Relaxed structures from a DFT study of RhCl3 adsorbed on Rh(111) precovered with 6.0 Cl per nm²

They can include metastable forms and reference structures, such as a clean host or a free molecule. Learned potentials proposed many of the starting structures, and made any amorphous part.

A slab (Cl9Rh65), relaxed in rev-vdW-DF2 with the first 32 atoms held:
74
Lattice="10.7803 0 0 -5.3901 9.336 0 0 0 25" pbc="T T F"
Rh 0 1.556 6
Rh 2.695 1.556 6
Rh 5.39 1.556 6
Rh 8.085 1.556 6
Rh -1.347 3.89 6
Rh 1.347 3.89 6
Rh 4.043 3.89 6
Rh 6.738 3.89 6
Rh -2.695 6.224 6
Rh 0 6.224 6
Rh 2.695 6.224 6
Rh 5.39 6.224 6
Rh -4.043 8.558 6
Rh -1.348 8.558 6
Rh 1.348 8.558 6
Rh 4.043 8.558 6
Rh 1.347 0.778 8.2
Rh 4.043 0.778 8.2
Rh 6.738 0.778 8.2
Rh 9.433 0.778 8.2
Rh 0 3.112 8.2
Rh 2.695 3.112 8.2
Rh 5.39 3.112 8.2
Rh 8.085 3.112 8.2
Rh -1.347 5.446 8.2
Rh 1.347 5.446 8.2
Rh 4.043 5.446 8.2
Rh 6.738 5.446 8.2
Rh -2.695 7.78 8.2
Rh 0 7.78 8.2
Rh 2.695 7.78 8.2
Rh 5.39 7.78 8.2
Rh 2.699 0.01 10.372
Rh 8.085 0.012 10.373
Rh 1.335 2.337 10.393
Rh 6.726 2.337 10.367
Rh 9.427 2.335 10.365
Rh 4.037 2.35 10.384
Rh -0.007 4.65 10.395
Rh 2.688 4.671 10.403
Rh 5.378 4.656 10.403
Rh 8.077 4.677 10.372
Rh -1.358 7.005 10.399
Rh 1.344 6.998 10.359
Rh 4.046 7.002 10.373
Rh 6.729 7 10.381
Rh 0.004 9.332 10.36
Rh 5.376 9.322 10.375
Rh 2.671 1.53 12.512
Rh 5.398 1.529 12.546
Rh 8.07 1.546 12.52
Rh -1.354 3.888 12.541
Rh 6.718 3.886 12.527
Rh -0.018 6.218 12.539
Rh 2.681 6.229 12.514
Rh -4.011 8.568 12.495
Rh 1.335 8.56 12.516
Rh -0.013 1.522 12.564
Rh 1.294 3.887 12.616
Rh 4.079 3.903 12.626
Rh -2.687 6.243 12.571
Rh 5.416 6.256 12.612
Rh -1.33 8.563 12.551
Rh 4.065 8.565 12.561
Cl 7.953 3.019 14.418
Cl 2.603 7.741 14.412
Cl 4.912 0.3 14.53
Cl 2.604 2.808 14.468
Cl 0.22 5.159 14.601
Cl 4.862 5.204 14.624
Cl -0.329 0.815 14.807
Cl -2.869 6.465 14.885
Rh -4.47 8.152 14.853
Cl -3.349 9.101 16.553

A slab (Cl9Rh65), relaxed in rev-vdW-DF2 with the first 32 atoms held:
74
Lattice="10.7803 0 0 -5.3901 9.336 0 0 0 25" pbc="T T F"
Rh 0 1.556 6
Rh 2.695 1.556 6
Rh 5.39 1.556 6
Rh 8.085 1.556 6
Rh -1.347 3.89 6
Rh 1.347 3.89 6
Rh 4.043 3.89 6
Rh 6.738 3.89 6
Rh -2.695 6.224 6
Rh 0 6.224 6
Rh 2.695 6.224 6
Rh 5.39 6.224 6
Rh -4.043 8.558 6
Rh -1.348 8.558 6
Rh 1.348 8.558 6
Rh 4.043 8.558 6
Rh 1.347 0.778 8.2
Rh 4.043 0.778 8.2
Rh 6.738 0.778 8.2
Rh 9.433 0.778 8.2
Rh 0 3.112 8.2
Rh 2.695 3.112 8.2
Rh 5.39 3.112 8.2
Rh 8.085 3.112 8.2
Rh -1.347 5.446 8.2
Rh 1.347 5.446 8.2
Rh 4.043 5.446 8.2
Rh 6.738 5.446 8.2
Rh -2.695 7.78 8.2
Rh 0 7.78 8.2
Rh 2.695 7.78 8.2
Rh 5.39 7.78 8.2
Rh -1.344 2.331 10.339
Rh 2.706 0.002 10.397
Rh 8.079 0.005 10.358
Rh 1.35 2.34 10.396
Rh 4.036 2.335 10.403
Rh 6.736 2.326 10.355
Rh -0.02 4.676 10.359
Rh 2.693 4.666 10.351
Rh 5.395 4.665 10.351
Rh 8.075 4.665 10.398
Rh -1.354 7.003 10.414
Rh 1.342 7.003 10.378
Rh 4.042 7.007 10.356
Rh 6.735 7.001 10.4
Rh -5.38 9.333 10.399
Rh -0.001 9.335 10.411
Rh 0.003 1.552 12.542
Rh 5.399 1.564 12.55
Rh 8.104 1.562 12.513
Rh -1.365 3.881 12.535
Rh 1.331 3.902 12.548
Rh 4.027 3.886 12.523
Rh 6.743 3.865 12.545
Rh -0.016 6.208 12.549
Rh 2.699 6.23 12.498
Rh 5.409 6.235 12.538
Rh 2.677 1.59 12.586
Rh -2.715 6.196 12.584
Rh -4.062 8.556 12.551
Rh -1.347 8.567 12.627
Rh 1.36 8.574 12.552
Rh 4.053 8.57 12.557
Cl -1.216 2.358 14.436
Cl 4.144 5.432 14.392
Cl 6.092 2.678 14.539
Cl 0.766 5.146 14.526
Cl 2.693 8.531 14.519
Cl 2.399 1.548 14.917
Cl -2.986 6.213 14.919
Rh -3.04 8.548 14.935
Cl -0.69 8.566 14.876
Cl 5.724 8.544 15.944

A slab (Cl9Rh65), relaxed in rev-vdW-DF2 with the first 32 atoms held:
74
Lattice="10.7803 0 0 -5.3901 9.336 0 0 0 25" pbc="T T F"
Rh 0 1.556 6
Rh 2.695 1.556 6
Rh 5.39 1.556 6
Rh 8.085 1.556 6
Rh -1.347 3.89 6
Rh 1.347 3.89 6
Rh 4.043 3.89 6
Rh 6.738 3.89 6
Rh -2.695 6.224 6
Rh 0 6.224 6
Rh 2.695 6.224 6
Rh 5.39 6.224 6
Rh -4.043 8.558 6
Rh -1.348 8.558 6
Rh 1.348 8.558 6
Rh 4.043 8.558 6
Rh 1.347 0.778 8.2
Rh 4.043 0.778 8.2
Rh 6.738 0.778 8.2
Rh 9.433 0.778 8.2
Rh 0 3.112 8.2
Rh 2.695 3.112 8.2
Rh 5.39 3.112 8.2
Rh 8.085 3.112 8.2
Rh -1.347 5.446 8.2
Rh 1.347 5.446 8.2
Rh 4.043 5.446 8.2
Rh 6.738 5.446 8.2
Rh -2.695 7.78 8.2
Rh 0 7.78 8.2
Rh 2.695 7.78 8.2
Rh 5.39 7.78 8.2
Rh 5.391 4.673 10.335
Rh 1.345 7.006 10.349
Rh 0 0.004 10.367
Rh 2.703 0.002 10.399
Rh 5.379 0.011 10.357
Rh 8.076 0.001 10.391
Rh 1.337 2.337 10.422
Rh 4.036 2.334 10.393
Rh 6.746 2.341 10.364
Rh 9.426 2.335 10.396
Rh -2.695 4.676 10.4
Rh -0.015 4.671 10.399
Rh 2.689 4.661 10.354
Rh -1.354 7.004 10.37
Rh 4.033 7.007 10.407
Rh 6.73 7.007 10.38
Rh 5.388 1.572 12.538
Rh 4.053 3.889 12.512
Rh 6.726 3.918 12.535
Rh -0.021 6.213 12.515
Rh 2.702 6.229 12.545
Rh 5.374 6.237 12.542
Rh -4.049 8.549 12.543
Rh 1.366 8.548 12.516
Rh -0.006 1.547 12.56
Rh 2.699 1.577 12.604
Rh 8.049 1.583 12.555
Rh -1.345 3.891 12.591
Rh 1.355 3.898 12.558
Rh -2.711 6.227 12.571
Rh 4.052 8.539 12.563
Rh -1.379 8.582 12.607
Cl 5.309 4.721 14.418
Cl 0.052 7.832 14.385
Cl 9.931 0.407 14.523
Cl 6.655 1.607 14.533
Cl 1.937 5.149 14.522
Rh -2.958 8.872 14.781
Cl 2.67 1.846 14.915
Cl -1.272 3.798 14.857
Cl -2.908 6.573 14.86
Cl -3.548 8.822 16.969

A slab (Cl9Rh65), relaxed in rev-vdW-DF2 with the first 32 atoms held:
74
Lattice="10.7803 0 0 -5.3901 9.336 0 0 0 25" pbc="T T F"
Rh 0 1.556 6
Rh 2.695 1.556 6
Rh 5.39 1.556 6
Rh 8.085 1.556 6
Rh -1.347 3.89 6
Rh 1.347 3.89 6
Rh 4.043 3.89 6
Rh 6.738 3.89 6
Rh -2.695 6.224 6
Rh 0 6.224 6
Rh 2.695 6.224 6
Rh 5.39 6.224 6
Rh -4.043 8.558 6
Rh -1.348 8.558 6
Rh 1.348 8.558 6
Rh 4.043 8.558 6
Rh 1.347 0.778 8.2
Rh 4.043 0.778 8.2
Rh 6.738 0.778 8.2
Rh 9.433 0.778 8.2
Rh 0 3.112 8.2
Rh 2.695 3.112 8.2
Rh 5.39 3.112 8.2
Rh 8.085 3.112 8.2
Rh -1.347 5.446 8.2
Rh 1.347 5.446 8.2
Rh 4.043 5.446 8.2
Rh 6.738 5.446 8.2
Rh -2.695 7.78 8.2
Rh 0 7.78 8.2
Rh 2.695 7.78 8.2
Rh 5.39 7.78 8.2
Rh -1.344 2.331 10.339
Rh 2.706 0.002 10.397
Rh 8.079 0.005 10.358
Rh 1.35 2.34 10.395
Rh 4.036 2.335 10.403
Rh 6.735 2.326 10.355
Rh -0.02 4.676 10.359
Rh 2.693 4.667 10.351
Rh 5.395 4.665 10.351
Rh 8.075 4.665 10.398
Rh -1.354 7.003 10.414
Rh 1.342 7.003 10.378
Rh 4.042 7.007 10.356
Rh 6.735 7.001 10.4
Rh -5.38 9.333 10.399
Rh -0.001 9.335 10.411
Rh 0.003 1.553 12.542
Rh 5.399 1.564 12.55
Rh 8.104 1.562 12.513
Rh -1.365 3.881 12.535
Rh 1.331 3.902 12.549
Rh 4.027 3.886 12.523
Rh 6.743 3.865 12.545
Rh -0.015 6.208 12.549
Rh 2.699 6.23 12.498
Rh 5.409 6.235 12.537
Rh 2.677 1.59 12.586
Rh -2.715 6.196 12.584
Rh -4.063 8.556 12.552
Rh -1.346 8.566 12.627
Rh 1.359 8.574 12.553
Rh 4.053 8.571 12.557
Cl -1.216 2.358 14.436
Cl 4.144 5.43 14.392
Cl 6.092 2.678 14.539
Cl 0.766 5.145 14.526
Cl 2.692 8.528 14.519
Cl 2.399 1.548 14.917
Cl -2.986 6.213 14.919
Rh -3.04 8.548 14.935
Cl -0.691 8.565 14.876
Cl 5.722 8.543 15.941
